First-principles data

1. Zr2VC2N (space group No. 139): PBEsol+SOC DOS near EF (about ±0.2 eV) 0.624 states/eV per atom, largest atomic spin magnetic moment 0.594 μB, largest orbital moment magnitude on any atom 0.017 μB